Simulation summary

Calculations on AuScBa [P4/nmm, no. 129] with PET-OMAD-S (machine-learned potential) yield a shear modulus (Hill average) of 13.04 GPa, a Young's modulus (Hill average) of 35.30 GPa, an elastic constant C11 of 59.63 GPa, an elastic constant C12 of 28.14 GPa, an elastic constant C13 of 32.02 GPa and an elastic constant C33 of 57.34 GPa.